Simulation summary

WMoSi$_3$C$_5$ (space group R3m), under biaxial strain of -4.5% in the (0001) plane, other dimensions fixed
functional: MN15-L
N(E) within ~0.2 eV of E$_F$: 0.381 states/eV per atom

CePt (space group Cmcm), +2.4% uniaxial deformation along [100]
functional: PBEsol
N(E) within ~0.2 eV of E$_F$: 3.200 states/eV per atom
average Fermi velocity: 1.233 10⁵ m/s
spin polarization P close to the Fermi level: 49.45 %
maximum site-projected spin moment: 0.367 μ_B
strain-induced change in total energy: 2.705 meV per atom
uniaxial tensile stress (negative in compression): 1.512 GPa